Simulation summary

[rigid-ion Morse (force field)] ZnMgO2 (space group P-4m2): lowest optical phonon frequency at Γ (imaginary shown as negative) = 125.5 cm^-1
[WC] wurtzite BeS (space group P63mc): calculated minimum vertical band gap = 5.021 eV
[GGA-PBEsol] NbTaLi2O6 (space group R-3), -2% biaxial strain in the (0001) plane: a-axis lattice constant = 5.058 Å, cell parameter along the c axis = 13.93 Å, ρ_calc = 6.194 g cm⁻³, average distance from each atom to its closest neighbor = 1.946 Å, min. Ta–1NN distance = 1.978 Å, longest Ta–X distance (X = first-shell neighbor) = 1.978 Å
[GGA-PBEsol] Zn3SSeTe (space group P3m1), -0.5% biaxial strain in the (0001) plane: calculated minimum vertical band gap = 0.326 eV
[r²SCAN] Ti2NbN3 (space group I4/mmm): DOS near E_F (about ±0.2 eV) = 0.411 states/eV per atom
[HSE06@PBE] GeSi3O8 (space group P2/m), +3% biaxial strain in the (001) plane: calculated minimum vertical band gap = 5.320 eV
[GGA-PBE] Ru2SrPbO6 (space group P4mm) (remark: doubtful): largest single-site spin moment (m_max) = 0.854 Bohr magnetons
[GGA-PBE] ZrHfSe4 (space group C2/m), -2% uniaxial strain along [100] (remark: doubtful: the gap is so narrow that the bands may be crossed or inverted): calculated energy band gap = 0.06 eV
[MACE-MPA-0 (machine-learned potential)] HfSrO3 (space group Cmcm), -1% uniaxial strain along [100]: average volume per atom = 13.8 A^3/atom
[TPSS] CuO (space group P63mc): DOS near E_F (about ±0.2 eV) = 1.151 states/eV per atom, ⟨v_F⟩ = 2.215 10⁵ m/s
[GGA-PBE] RuTiSr2O6 (space group I4/m): lowest optical phonon frequency at Γ (imaginary shown as negative) = 30.42 cm^-1
[PW91] Ga2SeS, atomically thin sheet, +2% uniaxial strain along a shortest lattice vector: calculated energy band gap = 1.80 eV
[LDA+SOC] GaB3N2As2 (space group Pmm2) (remark: doubtful: it includes the strain energy of another functional's geometry): ΔH_f = 0.08 eV/atom
[LDA] hexagonal Ge2Sb2Te5 (space group P-3m1): calculated minimum vertical band gap = 0.256 eV [experiment: optical gap 0.5 eV (hexagonal)]
[RPBE] Ag2Ir3Ru5 (space group Cmmm): DOS near E_F (about ±0.2 eV) = 1.260 states/eV per atom, spin polarisation near the Fermi level = -0.52 %, largest single-site spin moment (m_max) = 0.645 Bohr magnetons
[GGA-PBEsol] Ti3Zr4N7 (space group C2/m), +2% biaxial strain in the (001) plane: longest Ti–X distance (X = first-shell neighbor) = 2.263 Å, strain perpendicular to the (001) plane = -1.390 %
[GGA-PBE] wurtzite AlN (space group P63mc), -2% biaxial strain in the (0001) plane: lowest optical phonon frequency at Γ (imaginary shown as negative) = 228.1 cm^-1, mean electronic dielectric constant ε_∞ = 4.521 [experiment: unstrained AlN (P63mc): electronic permittivity 4.6]
[GGA-PBEsol] Ba2NaTlI6 (space group P4/mmm): lowest optical phonon frequency at Γ (imaginary shown as negative) = -73.55 cm^-1
[GGA-PBE] RuZrSr2O6 (space group I4/m), at 1.5 GPa: magnetic moment = 0.20 μ_B/atom
[MACE-MPA-0 (machine-learned potential)] Pt5PdGeSi5 (space group Pm): lowest optical phonon frequency at Γ (imaginary shown as negative) = 61.61 cm^-1
[GGA-PBEsol] SnZrBa2O6 (space group C2/m), on the lattice of Pb2ZrSnO6 (remark: doubtful): hole conductivity effective mass (directional harmonic mean) = 1.148 m0
[r²SCAN] Ga8CuLu2 (space group P4/mmm): second-order elastic constant C33 = 142.4 GPa, second-order elastic constant C44 = 35.07 GPa, isotropic Poisson ratio (VRH) = 0.292, polycrystalline longitudinal sound velocity = 3.979 km/s, isotropic aggregate V_S = 2.156 km/s, Debye temperature derived from elastic moduli = 275.6 K
[optB88-vdW] Ti2Hf3N5 (space group R-3m): DOS near E_F (about ±0.2 eV) = 0.406 states/eV per atom
[B3LYP] MnNaO2 (space group P-1), -3% biaxial strain in the (001) plane: calculated energy band gap = 4.03 eV